First-principles data

When ordered CoAs0.75P2.25 (R3, No. 146) is calculated with r2SCAN meta-GGA, the net magnetic moment μ is 0.00 μB per atom.
When BiPa2SbO8 (I-4m2, No. 119) is calculated with r2SCAN meta-GGA, the net magnetic moment μ is 0.00 μB per atom.
When RbTlBr3 (Fm-3m, No. 225) is calculated with r2SCAN+rVV10, the net magnetic moment μ is 0.00 μB per atom.
When 3R-YCuO2 is calculated with r2SCAN+rVV10, the net magnetic moment μ is 0.00 μB per atom.
When rocksalt CsCl is calculated with rev-vdW-DF2, the net magnetic moment μ is 0.00 μB per atom.
When Na3RhSi (P4/nmm, No. 129) is calculated with r2SCAN meta-GGA, the net magnetic moment μ is 0.00 μB per atom.
We ran r2SCAN+rVV10 on CsAsH2 (Amm2, No. 38) and found that its net magnetic moment μ is 0.00 μB per atom.
When TiNbC2 (P63/mmc) is calculated with r2SCAN meta-GGA, the net magnetic moment μ is 0.00 μB per atom.